Computed values

compound & system & theory & remark & result \\
\hline
first transition state in the aqueous cleavage of the Si-H bond of Si(OSiH3)3-H (a cluster model of silicon's native oxide) by HF with H3O⁺ & 3 further explicit waters, etchant at 1 mol/L, its parts already together, associative path; at this point: Si-F forms and 2 H transfers & ωB97M-V/SMD//B3LYP-D4 & - & Si-H Wiberg bond order (bond to the leaving group) 0.84; intrinsic atomic orbital charge on the central Si 1.63 e; intrinsic atomic orbital charge on the leaving H -0.20 e; Si-F Wiberg bond order (forming bond) 0.26 \\
first transition state in the aqueous oxidation of the Si-H bond of Si-H on the dimer of a nine-atom cage cut from Si(100) and capped with H (a cluster model of silicon) by H2O2 & 3 further explicit waters, etchant at 1 mol/L, multistep oxidation; at this point: Si-O forms and 2 H transfers & ωB97M-V/SMD//B3LYP-D4 & - & Si-H Wiberg bond order (bond to the leaving group) 0.91; intrinsic atomic orbital charge on the central Si 0.25 e; intrinsic atomic orbital charge on the leaving H -0.13 e; Si-O Wiberg bond order (forming bond) 0.22 \\
the first transition state in the aqueous oxidation of the Si-H bond of Si(BH3⁻)(SiH3)(OH)-H (a cluster model of silicon with boron) by HO2⁻ & 3 further explicit waters, etchant at 1 mol/L, multistep oxidation; at this point: Si-O forms & ωB97M-V/SMD//B3LYP-D4 & continuum solvation is poor at so high a charge & Si-H Wiberg bond order (bond to the leaving group) 0.89; intrinsic atomic orbital charge on the central Si 0.79 e; intrinsic atomic orbital charge on the leaving H -0.19 e; Si-O Wiberg bond order (forming bond) 0.23 \\
first transition state in the aqueous cleavage of the Si-H bond of Si(OH)3-H by HF & 3 further explicit waters, etchant at 1 mol/L, associative path; at this point: Si-F forms and 2 H transfers & ωB97M-V/SMD//B3LYP-D4 & - & Si-H Wiberg bond order (bond to the leaving group) 0.81; intrinsic atomic orbital charge on the central Si 1.67 e; intrinsic atomic orbital charge on the leaving H -0.26 e; Si-F Wiberg bond order (forming bond) 0.35 \\
intermediate in the aqueous cleavage of the Si-H bond of SiH(SiH3)2-H (a cluster model of silicon) by F⁻ & 2 further explicit waters, etchant at 1 mol/L, associative path; at this point: adduct & ωB97M-V/SMD//B3LYP-D4 & - & Si-H Wiberg bond order (bond to the leaving group) 0.77; intrinsic atomic orbital charge on the central Si 0.40 e; intrinsic atomic orbital charge on the leaving H -0.28 e; Si-F Wiberg bond order (new bond) 0.25 \\